Crystal & Case & Method & Remark & Change in standard Gibbs free energy at 25 °C [kJ mol⁻¹] \\
\hline
aqueous conversion of H4P2O7 (singlet, closed by a hydrogen bond from an acidic OH to another of its oxygens, protonated at phosphoryl O ×4) to H4P2O7 (singlet, protonated at phosphoryl O ×4) & ligand, in any protonation state: pyrophosphate & r2SCAN-D4/SMD//B3LYP-D4 with no outer waters & not checked against measurements & 2.4 \\
the aqueous conversion of [Zr(NH3)(OH)2(H2O)5]²⁺ (dodecahedral, singlet) to [Zr(NH3)(OH)2(H2O)3]²⁺ (octahedral, singlet) & balanced by liquid water & r2SCAN-D4/SMD//B3LYP-D4 with no outer waters & not checked against measurements & -12.1 \\
aqueous conversion of [Co(C6H4O2)2]²⁻ (distorted tetrahedral, quartet, ligand bound by 4 phenolic O) to [Co(C6H4O2)(C6H5O2)(OH)]²⁻ (tetrahedral, quartet, ligand bound by 3 phenolic O, protonated at phenolic O) & balanced by liquid water; ligand, in any protonation state: catecholate & PBE0-D3(BJ)/SMD//B3LYP-D4 with no outer waters & not checked against measurements & 21.6 \\
aqueous conversion of [Ti(C6H7O7)(OH)(H2O)3]²⁺ (distorted octahedral, singlet, ligand bound by 1 alcohol O and 1 carboxyl O, protonated at carboxyl O ×3) to [Ti(C6H8O7)(OH)2(H2O)3]²⁺ (octahedral, singlet, ligand bound by 1 carboxyl O, protonated at alcohol O and carboxyl O ×3) & balanced by liquid water; ligand, in any protonation state: citrate & LC-ωPBE-D3(BJ)/SMD//B3LYP-D4 with no outer waters & not checked against measurements & 38.4 \\